At the RPBE on rescaled rev-vdW-DF2 geometries level, inward diffusion of F at the Si-terminated NiSi2(111) surface (the most weakly bound atom of an adsorbed layer of 9.8 F atoms/nm² (5 per cell), with the others left on the surface, from its most stable site on the surface to that up to 2.58 Å deep) (remark: not checked against measurements; metastable, as a structure with another adatom moved lies lower; a lower minimum on the outer side makes the barrier from there higher; the saddle leads to a state with another adatom moved) shows an overall barrier (without zero-point energy) of 2.29 eV.
According to RPBE on rescaled rev-vdW-DF2 geometries, near-surface diffusion of atomic N into the W(110) slab (N_ads → N_sub for the weakest-bound of 6 adatoms per cell (10.5 atoms nm⁻²), minimum-energy sites, subsurface site taken within the first 2.15 Å, coadsorbates staying on the surface) (remark: not checked against measurements; the saddle leads to a state with another adatom moved) has an overall barrier (without zero-point energy) of 1.93 eV.
At the RPBE on rescaled rev-vdW-DF2 geometries level, near-surface diffusion of atomic O into the Ru(10-11) slab (1.5 O nm⁻², initial state: lowest-energy site ≤ 2.15 Å deep, final state: lowest-energy site 2.15–4.3 Å deep) (remark: the same calculation in rev-vdW-DF2 missed its lab check) shows an overall barrier (without zero-point energy) of 2.18 eV.
At the r2SCAN+rVV10 level, the ligand transfer F* + BCl3 → Cl* + BFCl2, which hands Cl to a top Ca atom (originally bonded to 7 F) on CaF2(111) (1.52 nm² cell) (remark: this method missed its lab check on barriers; a lower path may exist; a more strongly bound state lies off this path; the saddle may be that of another motion) shows an overall barrier (largest rise from any state to a later one, desorption included) of 0.56 eV.
According to r2SCAN+rVV10, the reaction O-H* + O-Hf(NMe2)3* → (O)2Hf(NMe2)2* + HNMe2 (later ligand exchange; following O-H* + Hf(NMe2)4 → O-Hf(NMe2)3* + HNMe2; the grafted Hf is bonded to two O of the surface) on hydroxylated m-HfO2(-111) with 2.3 terminal and 2.3 bridging OH groups per nm² (surface cell area 1.31 nm²) (remark: this method missed its lab check on barriers; the path ends above the lowest product, and the step's own rise may be far lower) has an overall barrier (largest rise from any state to a later one, desorption included) of 1.82 eV.
According to rev-vdW-DF2//r2SCAN+rVV10, the etch step (*O)2SiF2 + HF(g) + NH3(g) → (*O)SiF3 + *OH + NH3(g) (HF breaking the Si-O back bond, with NH3 as the proton's relay) on hydroxylated α-quartz SiO2(0001) with 9.7 geminal silanols per nm² (surface unit cell of 1.44 nm²) (remark: r2SCAN+rVV10 missed its lab check on barriers; a barrierless path may exist; a better way to the gas may need less; a higher saddle may lie on the way; the saddle covers only a later part of the step) has an overall barrier (largest rise from any state to a later one, desorption included) of 1.60 eV.
According to RPBE//r2SCAN+rVV10, the etch step (*N)SnF3 + HF(g) + H2O(g) → *NH + H2O(g) + SnF4(g) (HF breaking the last Sn-N back bond, with H2O as the proton's relay; once the site has reacted with 2 HF; Sn in place of the reacting Si atom; the site also has a dative bond to *NH; the site also has a dative bond to *NH2) on β-Si3N4(0001) with 6.0 NH2 and 6.0 NH per nm² (1.50 nm² cell) (remark: r2SCAN+rVV10 missed its lab check on barriers; a higher saddle may lie on the way; the saddle covers only part of the step) has an overall barrier (largest rise from any state to a later one, desorption included) of 1.65 eV.
According to RPBE on rescaled rev-vdW-DF2 geometries, inward hopping of O atoms at the TiSi(210) surface with Si/Ti termination (axes b < c < a, the most weakly bound atom of an adsorbed layer of 10.3 O atoms/nm² (10 per cell), with the others left on the surface, from its most stable site on the surface to that up to 2.15 Å deep) (remark: not checked against measurements) has an overall barrier (without zero-point energy) of 0.67 eV.